DFT results

Formula	Space group	Theory	Reciprocal of the direction-averaged inverse hole effective mass [mₑ]
InPS4	I-4, No. 82	DFT-PBE	0.936